Computed values

Compound	Symmetry	Theory	Energy of formation [eV per atom]
CaAlAsO	P63mc	SOGGA11	-1.8